Crystal; System; Theory; Remark; Result
bond cleavage in CH₃OH* to yield CH₂OH* and H* on Rh(211) with an acetylacetonate adlayer of 1.7 ligands nm⁻²; 1.78 nm² cell, acac: acetylacetonate; rev-vdW-DF2; not checked against measurements; reaction energy for separately adsorbed reactants and products -0.09 eV
bond scission of adsorbed CHCHCCHO that gives CHCHCCO* and H* on iridium (100); -; rev-vdW-DF2; not checked against measurements; reaction energy for separately adsorbed reactants and products 0.07 eV
surface decomposition of SiBr₂I₂* to SiBrI₂* + Br* on the Si termination of Mo₅Si₃(110); -; r2SCAN+rVV10//rev-vdW-DF2; not checked against measurements; reaction energy for separately adsorbed reactants and products -0.32 eV
GeSe in non-crystalline form; reaction Ge-Ge + H2S → Ge-SH + H-Ge of one molecule with one Ge-Ge bond, mean of representative bonds, n = 3; rev-vdW-DF2 on r2SCAN+rVV10 geometries; "the same calculation in r2SCAN+rVV10 missed its lab check on reaction energies; a learned potential made the glass; many such bonds gave no path; at some sites the attacked bond doesn't fully break; at some sites it includes a lasting rearrangement of the glass"; energy of the product minus that of the free molecule plus the empty glass 0.79 eV
SiCl₂F* dissociation to SiClF* + Cl* on the CoSi₂(110) surface exposing both Co and Si; -; r2SCAN+rVV10//rev-vdW-DF2; not checked against measurements; reaction energy for separately adsorbed reactants and products -0.04 eV
Si₃₂C₁₆O₄₈H₃₂ supercell representing OSG (SiCOH) with one CH₂ bridge per three oxygen bridges; reaction Si-C + CH3OH → Si-OCH3 + H-C of one molecule with one Si-C bond, mean of representative bonds, n = 3; r2SCAN+rVV10; "this method missed its lab check on reaction energies; the glass is a bond-switching model"; energy of the product minus that of the free molecule plus the empty glass -0.31 eV
HfAl₂O₅ in non-crystalline form; reaction Hf-O + H2 → Hf-H + H-O of one molecule with one Hf-O bond, for a single typical 2.11 Å bond, target Hf 8-fold coordinated by O, leaving O attached to 2 Al and 1 Hf at 106° and 113° to the bond; r2SCAN on r2SCAN+rVV10 geometries; "the same calculation in r2SCAN+rVV10 missed its lab check on reaction energies; a learned potential made the glass; other bonds change too; the search is unsure in glasses with a metal; the attacked bond doesn't fully break"; energy of the product minus that of the free molecule plus the empty glass 2.04 eV
HCOOH* → HCO* + OH* on the Mo(321) surface with 1.2 PhEt nm⁻² preadsorbed; 1.67 nm² cell, PhEt: ethylbenzene; RPBE//rev-vdW-DF2; not checked against measurements; reaction energy for separately adsorbed reactants and products -1.72 eV